Computed values

compound & symmetry & system & theory & remark & mean electron mass [electron masses] & experiment \\
\hline
InP & - & - & DFT (PBEsol) & - & 0.05 & electron mass 0.08 m_e (300 K) \\
Ba₃Sn₂TiO₉ & P4/mmm, No. 123 & (100) biaxial strain, ε∥ = +1.6%, ε⊥ = 0 & DFT (PBEsol) & - & 0.23 & - \\
CdSnO3 & R32 & at 5 GPa & DFT (PBE) & - & 0.13 & - \\
Cs₂SBr₃I₃ & R3m, No. 160 & - & DFT (PBE) & doubtful & 0.30 & - \\
Al₇As₄Sb₃ & R3m, No. 160 & - & DFT (PBE) & - & 0.09 & - \\
Ga₂AlPAs₂ & Pm, No. 6 & - & DFT (PBE) & doubtful & 0.18 & - \\
Tl3Cl2Br & P-6m2 & - & GLLB-SC & - & 0.35 & - \\
Cs₂LiAlH₆ & Fm3̄m, No. 225 & - & revPBE & - & 0.45 & - \\